{"formula": "substitutional fluorine impurity (F_O) in low-density (5.53 g cm⁻³) amorphous InGaZnO4", "case": "O site originally coordinated by Ga (1.91 Å) and three Zn (2.01, 2.03 and 2.19 Å)", "xc": "HISS", "remark": "a learned potential made the glass; not checked against measurements; one site in one model", "ΔE for filling V_O with ½F2 (q = 0 → +1, EF = E_CBM, negative if favorable) [eV]": -4.97, "ΔE for filling V_O with ½F2 (q = +2 → +1, EF = E_CBM, negative if favorable) [eV]": -5.18}
{"formula": "substitutional N on the O site in amorphous Ga-Zn-O (Ga:Zn = 1:2)", "case": "O site originally coordinated by Ga (1.87 Å) and three Zn (1.99, 2.20 and 2.21 Å)", "xc": "HSE", "remark": "a learned potential made the glass; not checked against measurements, and a related check on crystals missed; one site in one model", "ΔE for filling V_O with ½N2 (q = 0 → -1, EF = E_CBM, negative if favorable) [eV]": -0.25, "ΔE for filling V_O with ½N2 (q = +2 → -1, EF = E_CBM, negative if favorable) [eV]": -1.53}
{"formula": "substitutional N on the O site in amorphous Ga-Zn-O (Ga:Zn = 1:5)", "case": "oxygen site, original nearest neighbors: Ga 1.81 Å, Zn 1.86 Å, Zn 1.92 Å", "xc": "r²SCAN", "remark": "a learned potential made the glass; not checked against measurements, and a related check on crystals missed; one site in one model", "ΔE for filling V_O with ½N2 (q = 0 → -1, EF = E_CBM, negative if favorable) [eV]": 0.66, "ΔE for filling V_O with ½N2 (q = +2 → -1, EF = E_CBM, negative if favorable) [eV]": 1.09}
{"formula": "F on O's site in amorphous In-Ga-Zn oxide (In:Ga:Zn = 2:1:3)", "case": "mean over sites", "xc": "HSE", "remark": "a learned potential made the glass; not checked against measurements; the sites that gave a value needn't be typical", "ΔE for filling V_O with ½F2 (q = +2 → +1, EF = E_CBM, negative if favorable) [eV]": -4.32}
{"formula": "N on O's site in amorphous In-Ga oxide (In:Ga = 2:1)", "case": "at an O site originally bonded to Ga at 1.92 Å, Ga at 1.94 Å, In at 2.06 Å", "xc": "HSE", "remark": "a learned potential made the glass; not checked against measurements, and a related check on crystals missed; one site in one model", "ΔE for filling V_O with ½N2 (q = 0 → -1, EF = E_CBM, negative if favorable) [eV]": 1.30, "ΔE for filling V_O with ½N2 (q = +2 → -1, EF = E_CBM, negative if favorable) [eV]": 2.29}
{"formula": "substitutional F on the O site in amorphous In-Ga-O (In:Ga = 1:1)", "case": "oxygen site, original nearest neighbors: Ga 1.83 Å, In 2.09 Å, In 2.10 Å", "xc": "HSE06 (relaxed in HSE06)", "remark": "a learned potential made the glass; not checked against measurements; one site in one model", "ΔE for filling V_O with ½F2 (q = +2 → +1, EF = E_CBM, negative if favorable) [eV]": -3.87}
{"formula": "F occupying the oxygen site in amorphous 5:1:6 In-Ga-Zn oxide", "case": "4-fold O site, pre-defect In–O distances 1.99/2.19/2.20/2.24 Å", "xc": "HSE06 (relaxed in HSE06)", "remark": "a learned potential made the glass; not checked against measurements; one site in one model", "ΔE for filling V_O with ½F2 (q = 0 → +1, EF = E_CBM, negative if favorable) [eV]": -3.26, "ΔE for filling V_O with ½F2 (q = +2 → +1, EF = E_CBM, negative if favorable) [eV]": -3.28}